Electrons in ordered Sn0.5Ge0.5PO4 (C2/m, #12) was studied in HSE06 + spin-orbit coupling, where its (PF/τ)_max (300 K) equals 18 ×10¹⁰ W/(m K² s), its (PF/τ)_max (600 K) equals 38 ×10¹⁰ W/(m K² s) and its (PF/τ)_max (900 K) equals 45 ×10¹⁰ W/(m K² s).

Within HSE06 + spin-orbit coupling, electrons in moganite (SiO2) (C2/c, #15) is found to have a (PF/τ)_max (300 K) of 2.9 ×10¹⁰ W/(m K² s), a (PF/τ)_max (600 K) of 8.3 ×10¹⁰ W/(m K² s) and a (PF/τ)_max (900 K) of 15 ×10¹⁰ W/(m K² s).

Within r2SCAN + spin-orbit coupling, holes in BaZn3V2O10H2 (R-3m, #166) is found to have a (PF/τ)_max (300 K) of 15 ×10¹⁰ W/(m K² s), a (PF/τ)_max (600 K) of 27 ×10¹⁰ W/(m K² s) and a (PF/τ)_max (900 K) of 33 ×10¹⁰ W/(m K² s).

Electrons in BaSi2O2N2 (Pbcn) was studied in r2SCAN + spin-orbit coupling, where its (PF/τ)_max (300 K) equals 8.1 ×10¹⁰ W/(m K² s), its (PF/τ)_max (600 K) equals 16 ×10¹⁰ W/(m K² s) and its (PF/τ)_max (900 K) equals 24 ×10¹⁰ W/(m K² s).

Within r2SCAN + spin-orbit coupling, electrons in beta-BiF3 is found to have a (PF/τ)_max (300 K) of 16 ×10¹⁰ W/(m K² s), a (PF/τ)_max (600 K) of 27 ×10¹⁰ W/(m K² s) and a (PF/τ)_max (900 K) of 31 ×10¹⁰ W/(m K² s).

Electrons in CaSO4·2H2O (C2/c, #15) was studied in HSE06 + spin-orbit coupling, where its (PF/τ)_max (300 K) equals 3.0 ×10¹⁰ W/(m K² s), its (PF/τ)_max (600 K) equals 8.4 ×10¹⁰ W/(m K² s) and its (PF/τ)_max (900 K) equals 15 ×10¹⁰ W/(m K² s).

Within HSE06 + spin-orbit coupling, electrons in alpha-GeSe is found to have a (PF/τ)_max (300 K) of 28 ×10¹⁰ W/(m K² s), a (PF/τ)_max (600 K) of 67 ×10¹⁰ W/(m K² s) and a (PF/τ)_max (900 K) of 110 ×10¹⁰ W/(m K² s).

Within HSE06 + spin-orbit coupling, holes in Ba3P6O6N8 (P-3, #147) is found to have a (PF/τ)_max (300 K) of 9.0 ×10¹⁰ W/(m K² s), a (PF/τ)_max (600 K) of 17 ×10¹⁰ W/(m K² s) and a (PF/τ)_max (900 K) of 22 ×10¹⁰ W/(m K² s).

Within r2SCAN + spin-orbit coupling, holes in α-TeO2 (P41212, #92) is found to have a (PF/τ)_max (300 K) of 23 ×10¹⁰ W/(m K² s), a (PF/τ)_max (600 K) of 43 ×10¹⁰ W/(m K² s) and a (PF/τ)_max (900 K) of 52 ×10¹⁰ W/(m K² s).

Within HSE06 + spin-orbit coupling, electrons in BaCaAl4O8 (P-31m) is found to have a (PF/τ)_max (300 K) of 2.6 ×10¹⁰ W/(m K² s), a (PF/τ)_max (600 K) of 7.2 ×10¹⁰ W/(m K² s) and a (PF/τ)_max (900 K) of 13 ×10¹⁰ W/(m K² s).

Within r2SCAN + spin-orbit coupling, electrons in magnesium gallium rhodium oxide MgGaRhO4 (Imma, #74) (remark: The undoped crystal's own electrons and holes change the coefficient by 10 μV/K or more up to 10¹⁸ per cm³ at 900 K, and the second set's often at heavier doping and lower temperature too. Those values hang on the gap, and on giving electrons and holes the same relaxation time. r2SCAN usually makes a gap too narrow. HSE06 gives these bands a gap of 2.60 eV) is found to have a maximum S²σ/τ at 300 K for abs(S) ≥ 100 μV/K of 3.1 ×10¹⁰ W/(m K² s) and a maximum S²σ/τ at 600 K for abs(S) ≥ 100 μV/K of 33 ×10¹⁰ W/(m K² s).

Holes in ErSeI (Pmmn, #59) was studied in HSE06 hybrid DFT, where its (PF/τ)_max (300 K) equals 14 ×10¹⁰ W/(m K² s), its (PF/τ)_max (600 K) equals 33 ×10¹⁰ W/(m K² s) and its (PF/τ)_max (900 K) equals 52 ×10¹⁰ W/(m K² s).